{"compound": "RuPb2", "space_group": "I4/mcm", "method": "GGA-PBEsol", "calculated band gap [eV]": 0.00}
{"compound": "Co12NiPd3", "space_group": "P-6m2", "method": "PET-OMat-S (machine-learned potential)", "atomic volume [Å³/atom]": 11.8}
{"compound": "Sr5Bi3", "space_group": "P63/mcm", "system": "K_{Sr} defect (14-fold site), sublattice concentration 1/20", "method": "r²SCAN", "remark": "doubtful: a missing or small moment may come from starting with too little spin, or none", "substitution energy E_sub [eV]": 0.57}
{"compound": "TaWN", "space_group": "P31m", "system": "S substituting for N (site 2 of 2), 1 in 9", "method": "r2SCAN+SOC", "D(E) averaged from about 0.4 eV below to about 0.4 eV above EF [states/eV per atom]": 0.472}
{"compound": "Sc2O", "space_group": "I41/amd", "system": "(001) slab, 12.0 Å thick film", "method": "GGA-PBEsol", "D(E) averaged from about 0.2 eV below to about 0.2 eV above EF [states/eV per atom]": 0.832}
{"compound": "MnCr2O8", "space_group": "P-3", "method": "mTASK", "largest single-site spin moment (m_max) [μ_B]": 3.049}
{"compound": "Cd3ZnS2Se2", "space_group": "Amm2", "system": "(010) slab, 10.5 Å thick film", "method": "GGA-PBEsol", "surface energy σ [J/m²]": 0.34}
{"compound": "Nb5WC3", "space_group": "P3m1", "system": "Zr_{W} defect, sublattice concentration 1/4", "method": "vdW-DF", "remark": "doubtful: it includes the strain energy of another functional's geometry", "substitution energy E_sub [eV]": -0.86}
{"compound": "FrAgS", "space_group": "Cmcm", "system": "(010) surface, 13.7 Å film", "method": "r2SCAN+SOC", "valence band maximum below the vacuum level [eV]": 3.64}
{"compound": "Cd4Zn4Te3S5", "space_group": "Cm", "method": "PET-MAD-S 1.6+D3(BJ) (machine-learned potential)", "compression modulus [GPa]": 57}
{"compound": "TiVN2", "space_group": "P4/mmm", "method": "SCAN", "D(E) averaged from about 0.4 eV below to about 0.4 eV above EF [states/eV per atom]": 0.646}
{"compound": "Pt4S3Se3Te2", "space_group": "Cm", "method": "HSE06+D3(BJ)", "calculated band gap [eV]": 0.00}